First-principles data

At the r2SCAN+rVV10 level, Ni2 O1 Ti4 [Fd-3m] shows a density of states within about 0.4 eV of the Fermi energy of 0.754 states/eV per atom, a spin polarization near EF of 21.06 % and a largest local magnetic moment (spin contribution) of 0.450 μB.
Experimentally, Ta2O5 (phase not stated) has an electron affinity of 3.3 eV. At the GGA-PBEsol level, the (001) B-Ta2O5 surface (slab thickness = 8.1 Å) shows an electron affinity of 5.43 eV.
At the N12-SX level, the (100) surface of CsLiCdTe2 [I-4m2] (6.9 Å film) shows an electron affinity of 2.51 eV.
According to GGA-PBEsol, In6 Mn3 Zr1 [Pm] has a V/N of 19.2 Å³/atom.